Task: estimate the r²SCAN result for recoil-free γ-ray resonance absorption by iridium-193 in NbCoIr (space group P63/mmc).
Answer: quadrupole splitting (Ir) -2.07 mm/s, field gradient Vzz (Ir) -13.4 ×10²¹ V/m² and field gradient's asymmetry (Ir) 0.00

Q: What does r²SCAN with HSE06 band edges give for the InGaAs2(001)–HfC interface (remark: this method failed a lab check: a barrier's change between two contacts on one III–V crystal; this method failed a lab check: a barrier's change between two nitrides or other such compounds on Si or Ge)?
A: The electron barrier is -0.46 eV and the hole barrier is 0.98 eV.

Q: What does r²SCAN+U give for a configurationally random alloy of Ni0.75Mn0.25O (space group Fm-3m)?
A: The mixing energy is 10.4 meV/atom, the interaction parameter is 0.111 eV per shared site and the net spin moment is 0.00 μB/atom.

Task: estimate the r²SCAN + spin-orbit coupling result for holes in Ca2AuN (space group Cmcm) (remark: The undoped crystal's own electrons and holes change the coefficient by 10 μV/K or more up to 10²⁰ per cm³ at 300 K, up to 10²⁰ at 600 K and up to 10²¹ at 900 K, and the second set's often at heavier doping and lower temperature too. Those values, of which some even have their sign reversed, hang on the overlap, and on giving electrons and holes the same relaxation time. r2SCAN can close a real gap. HSE06 gives these bands no gap).
Answer: Seebeck coefficient at 900 K (doping 1e+20 per cm³) -1 μV/K

Task: estimate the HSE06 with a spin-orbit shift result for PbI2 on Mo0.75W0.25S2.
Answer: calculated lower sheet's gap 2.064 eV and calculated upper sheet's gap 2.450 eV

Task: estimate the r²SCAN result for Nb7S8 (space group P3m1).
Answer: lowest plasmon 21.94 eV and width of hyperbolic range 0.00 eV

Task: estimate the r²SCAN with HSE06 band edges result for substitutional Al on the Sn site in AgSnO(PO4) (space group C2/c) (in equilibrium with the host's decomposition products) (remark: further charges may be stable).
Answer: formation energy with Fermi level at valence band top (charge 0) 0.81 eV

Task: estimate the r²SCAN result for KBaMnH6 (space group F-43m).
Answer: energy above hull 0.0 meV/atom

Task: estimate the r²SCAN+rVV10 result for La2Te5 (space group Cmcm).
Answer: daylight through a 10 nm film 60 %

Q: What does r²SCAN give for TeO2 (space group P-1)?
A: The electron polaron mass is 1.5 m_e and the hole polaron mass is 11 m_e.

Q: What does r²SCAN with HSE06 band edges give for S on N's site in BaZrN2 (space group P4/nmm) (site 2c at 0.25 0.25 0.68) (remark: further charges may be stable)?
A: The transition level above valence band (+1/0) is 2.06 eV.

Task: estimate the r²SCAN result for Dy3Co11B4 (space group P6/mmm).
Answer: states at the Fermi level 0.47 per eV per atom

Q: What does MS2 give for Zr5Sn3 (space group P63/mcm)?
A: The volume is 22.4 Å³ per atom.

Task: estimate the r²SCAN with HSE06 band edges result for substitutional Ni on the Mg site in melilite-type Ba2MgGe2O7 (optimal growth conditions for forming the defect).
Answer: formation energy with Fermi level in mid gap 0.48 eV

Q: What does r²SCAN give for MgPt2In (space group P4/mmm)?
A: The lowest plasmon is 13.67 eV.

Task: estimate the r²SCAN+rVV10 result for Ba3Pt (space group Cmmm).
Answer: plasma frequency 2.34 eV, rms Fermi velocity 3.79 ×10⁵ m/s, resistivity times mean free path 35.4 ×10⁻¹⁶ Ω m², lowest plasma frequency 1.59 eV, highest plasma frequency 2.89 eV and resistivity times mean free path along best axis 23.3 ×10⁻¹⁶ Ω m²

Task: estimate the r²SCAN + spin-orbit coupling result for Y8Co (space group P-62m).
Answer: magnetic anisotropy constant 0.052 MJ/m³ and magnetic anisotropy energy 0.088 meV per magnetic atom

Task: estimate the HSE06 + spin-orbit coupling result for Ba5P2O2 (space group Ima2).
Answer: undoped carriers of each sign (900 K) 1.4e+15 per cm³

Task: estimate the r²SCAN + spin-orbit coupling result for V2IrGe (space group P21/m).
Answer: magnetic anisotropy constant 1.65 MJ/m³ and magnetic anisotropy energy 0.28 meV per magnetic atom

Task: estimate the r²SCAN+U result for EuCdPb (space group P63mc).
Answer: Curie Weiss temperature -17 K

Task: estimate the r²SCAN + spin-orbit coupling result for positive charge carriers (holes) in CaAl4Si2O10(OH)2 (space group Cc) (remark: The holes are so heavy that they may hop rather than move in bands, which the calculation assumes).
Answer: highest power factor over relaxation time (300 K) 5.8 ×10¹⁰ W/(m K² s), highest power factor over relaxation time (600 K) 5.6 ×10¹⁰ W/(m K² s) and highest power factor over relaxation time (900 K) 5.7 ×10¹⁰ W/(m K² s)

Q: What does r²SCAN+U give for Bi2MnTeO8 (space group C2/m)?
A: The electrons per atom (filled shells, Bi 6s) is 1.6, the band centre from the Fermi level (filled shells, Bi 6s) is -8.46 eV, the electrons per atom (filled shells, Bi 6p) is 1.2, the band centre from the Fermi level (filled shells, Bi 6p) is -4.95 eV, the electrons per atom (filled shells, Mn 3d) is 4.9 and the band centre from the Fermi level (filled shells, Mn 3d) is -4.07 eV.

Q: What does r²SCAN give for PtAg2Zn6 (space group C2/c)?
A: The field gradient Vzz (Pt) is -8.77 ×10²¹ V/m² and the field gradient's asymmetry (Pt) is 0.28.

Task: estimate the r²SCAN result for WCoPt (space group Imm2).
Answer: field gradient Vzz (Pt) -6.20 ×10²¹ V/m² and field gradient's asymmetry (Pt) 0.65

Q: What does HSE06 give for substitutional Co on the Al site in Al0.5N0.5 glass (remark: this method failed its lab check in oxides; a learned potential made the glass)?
A: The standard deviation over sites of the transition level above valence band (0/-1) is 0.35 eV.

Task: estimate the r²SCAN result for La2IrAgAu (space group P4/nmm).
Answer: field gradient Vzz (Ir) 17.3 ×10²¹ V/m², field gradient's asymmetry (Ir) 0.00, quadrupole coupling size (Ir) 341 MHz and highest NQR line (Ir) 170 MHz

Q: What does r²SCAN + spin-orbit coupling give for MnGeO4 (space group Cmmm)?
A: The magnetic anisotropy constant is 0.024 MJ/m³ and the magnetic anisotropy energy is 0.0084 meV per magnetic atom.

Q: What does r²SCAN+U+rVV10 give for Rb6Co3Cl14 (space group P1)?
A: The energy above hull is 57 meV/atom and the density is 2.86 g/cm³.

Task: estimate the GW (G0W0@r²SCAN) result for PtSe2 (space group R-3m).
Answer: calculated least direct gap 1.29 eV, quasiparticle weight at valence top 0.75, quasiparticle weight at conduction bottom 0.76, calculated band gap with spin-orbit coupling 0.79 eV and calculated least direct gap with spin-orbit coupling 1.25 eV
In the lab, PtSe2 (1T, P-3m1) shows a band gap of 0.62 eV (film, bilayer, scanning tunneling spectroscopy).

Task: estimate the r²SCAN+rVV10 result for BaSrPt2As2 (space group P-3m1).
Answer: daylight through a 10 nm film 50 %

Task: estimate the r²SCAN + spin-orbit coupling result for MoCr3Rh4 (space group I4/mmm).
Answer: orbital moments (spins along c, Mo) -0.019 μB

Task: estimate the r²SCAN + spin-orbit coupling result for V8Mn2Fe (space group C2/m).
Answer: orbital moments (spins along [1 0 −0.16], Mn) 0.009 μB, orbital moments (spins along [1 0 −0.16], Fe) 0.031 μB, orbital moments (spins along [0.30 0 1], Mn) 0.010 μB and orbital moments (spins along [0.30 0 1], Fe) 0.030 μB